{"compound": "Si₇Ge", "space_group": "P4̄3m", "method": "PBE0", "remark": "doubtful: it includes the strain energy of another functional's geometry", "energy of mixing from Si and Ge in the Fd-3m structure [meV/atom]": 4.736}
{"compound": "Si5Ge3", "space_group": "P-43m", "method": "PET-MAD-S 1.6 (machine-learned potential)", "energy of mixing from Si and Ge in the Fd-3m structure [meV/atom]": 4.960}
{"compound": "Si₃Ge₅", "space_group": "P4̄3m", "method": "GGA-PBEsol", "remark": "doubtful", "energy of mixing from Si and Ge in the Fd-3m structure [meV/atom]": 20.66}
{"compound": "zincblende SiGe", "method": "GGA-PBE", "energy of mixing from Si and Ge in the Fd-3m structure [meV/atom]": 26.30}
{"compound": "Si₃Ge", "space_group": "P4̄m2", "method": "WC", "remark": "doubtful: it includes the strain energy of another functional's geometry", "energy of mixing from Si and Ge in the Fd-3m structure [meV/atom]": 10.95}